Simulation summary

Q: What does r²SCAN give for rutile-type ZrO2 (P42/mnm)?
A: The energy release (−ΔE) for reaction with water ice is 0.00 eV per molecule.

Task: estimate the r²SCAN result for SrCeV2O8 (I-4m2).
Answer: energy release (−ΔE) for reaction with water ice 0.00 eV per molecule

Task: estimate the r²SCAN result for NbO(PO4) (C2/c).
Answer: energy release (−ΔE) for reaction with water ice 0.00 eV per molecule

Task: estimate the r²SCAN result for Al3NbV2O12 (C2/m) (remark: the crystal is unstable).
Answer: energy release (−ΔE) for reaction with water ice 0.28 eV per molecule

Task: estimate the r²SCAN result for CaTiO3 (R3c).
Answer: energy release (−ΔE) for reaction with water ice 0.00 eV per molecule

Q: What does r²SCAN give for YNb3O6 (P-62m)?
A: The energy release (−ΔE) for reaction with water ice is 0.73 eV per molecule.